DFT results

orthorhombic AuK2P (No. 63) was studied in DFT-r2SCAN, where its formation energy equals -0.60 eV per atom.
Within isotropic Eliashberg theory in r2SCAN, orthorhombic CoMgLiB6 (No. 51) (spin-orbit: if heavy) is found to have a superconducting temperature by isotropic Eliashberg theory in r2SCAN, with any correction for spin-orbit coupling of 1.5 K.